gas-phase dissociation GaMe2(SiMe3) → GaMe(SiMe3) + CH3 | B2GP-PLYP-D3(BJ)//ωB97X-D3(BJ) (remark: not checked against measurements) | bond dissociation energy at 0 K: 3.06 eV
the gas-phase dissociation NiO(OH) → NiO + OH | B2GP-PLYP-D3(BJ)//ωB97X-D3(BJ) (remark: not checked against measurements; spin-contaminated) | bond dissociation energy at 0 K: 3.78 eV
the gas-phase dissociation GeCl(OH) → GeCl + OH | r2SCAN-D4//ωB97X-D3(BJ) (remark: not checked against measurements) | bond dissociation energy at 0 K: 4.39 eV
gas-phase BHI fragmenting into BI and atomic hydrogen | ωB97M-V//ωB97X-D3(BJ) (remark: not checked against measurements) | bond dissociation energy at 0 K: 2.85 eV
gas-phase PdOF fragmenting into PdO and atomic fluorine | PBE0-D3(BJ)//ωB97X-D3(BJ) (remark: not checked against measurements) | bond dissociation energy at 0 K: 3.76 eV
the gas-phase dissociation pyridazine → C4H3N2 (SMILES [c]1ccnnc1) + H | r2SCAN-D4//ωB97X-D3(BJ) (remark: not checked against measurements) | bond dissociation energy at 0 K: 4.46 eV
the gas-phase dissociation SiH2(PH3) → SiH2 + PH3 | B2GP-PLYP-D3(BJ)//ωB97X-D3(BJ) (remark: not checked against measurements) | bond dissociation energy at 0 K: 1.03 eV
gas-phase dissociation ZnMe(NCO) → ZnMe + NCO | B2GP-PLYP-D3(BJ)//ωB97X-D3(BJ) (remark: not checked against measurements) | bond dissociation energy at 0 K: 4.71 eV
gas-phase CaBr homolysis to Ca and Br | CCSD(T)//ωB97X-D3(BJ) (remark: not checked against measurements) | bond dissociation energy at 0 K: 3.47 eV
gas-phase dissociation GeMeI3 → GeI3 + CH3 | B2GP-PLYP-D3(BJ)//ωB97X-D3(BJ) (remark: not checked against measurements) | bond dissociation energy at 0 K: 2.93 eV
gas-phase SiCl4 fragmenting into SiCl3 and atomic chlorine | PBE0-D3(BJ)//ωB97X-D3(BJ) (remark: not checked against measurements) | bond dissociation energy at 0 K: 4.55 eV
the gas-phase dissociation Zr(NH2)2(NMe2) → Zr(NH2)(NMe2) + NH2 | B2GP-PLYP-D3(BJ)//ωB97X-D3(BJ) (remark: not checked against measurements; a ground state's spin is unsure) | bond dissociation energy at 0 K: 4.55 eV
gas-phase TeO2F fragmenting into TeOF and atomic oxygen | CCSD(T)//ωB97X-D3(BJ) (remark: not checked against measurements) | bond dissociation energy at 0 K: 2.51 eV
the gas-phase dissociation LaCl3(OH2) → LaCl2(OH2) + Cl | r2SCAN-D4//ωB97X-D3(BJ) (remark: not checked against measurements) | bond dissociation energy at 0 K: 5.45 eV
gas-phase TaF2 fragmenting into TaF and atomic fluorine | r2SCAN-D4//ωB97X-D3(BJ) (remark: not checked against measurements; a ground state's spin is unsure) | bond dissociation energy at 0 K: 6.96 eV
the gas-phase dissociation IrO2Br → IrOBr + O | r2SCAN-D4//ωB97X-D3(BJ) (remark: not checked against measurements) | bond dissociation energy at 0 K: 5.34 eV
gas-phase RhF(NH2) fragmenting into Rh(NH2) and atomic fluorine | PBE0-D3(BJ)//ωB97X-D3(BJ) (remark: not checked against measurements; a ground state's spin is unsure) | bond dissociation energy at 0 K: 4.21 eV
gas-phase GaHF fragmenting into GaF and atomic hydrogen | PBE0-D3(BJ)//ωB97X-D3(BJ) (remark: not checked against measurements) | bond dissociation energy at 0 K: 0.85 eV
gas-phase LaF homolysis to La and F | CCSD(T)//ωB97X-D3(BJ) (remark: not checked against measurements; includes a large, rough spin-orbit shift; spin-contaminated; an atom's spin-orbit lowering may be too small) | bond dissociation energy at 0 K: 6.61 eV
gas-phase dissociation ZrCl2(NEtMe) → ZrCl(NEtMe) + Cl | r2SCAN-D4//ωB97X-D3(BJ) (remark: not checked against measurements; a ground state's spin is unsure) | bond dissociation energy at 0 K: 5.38 eV
gas-phase dissociation Hdmae → CH2NMe2 + CH2OH, parent molecule: 2-dimethylaminoethanol | B2GP-PLYP-D3(BJ)//ωB97X-D3(BJ) (remark: not checked against measurements) | bond dissociation energy at 0 K: 3.26 eV
the gas-phase dissociation TiF(NH2) → Ti(NH2) + F | PBE0-D3(BJ)//ωB97X-D3(BJ) (remark: not checked against measurements) | bond dissociation energy at 0 K: 6.33 eV
the gas-phase dissociation AsBr2 → AsBr + Br | ωB97M-V//ωB97X-D3(BJ) (remark: not checked against measurements) | bond dissociation energy at 0 K: 2.52 eV
dissociation of gaseous Te(CF3)2 into Te(CF3) and CF3 | ωB97M-V//ωB97X-D3(BJ) (remark: not checked against measurements) | bond dissociation energy at 0 K: 2.19 eV